First-principles data

fluorinated wurtzite ZnO(10-10) slab, 11.9 F per nm², surface F atom (bonded to Zr of the adsorbate; 0.1 Å below the adsorbate-free surface's top heavy atom; one of 2 alike) beside reacted ZrCl4 (split into Cl3F2Zr (with F2 from the slab, on O and Zn) and Cl (on Zn)), surface coverage 0.75 nm⁻²; r2SCAN+rVV10 (remark: the surface is metastable, as it has a lower form; other products may be lower); bond length F-Zr (to the adsorbate): 1.93 Å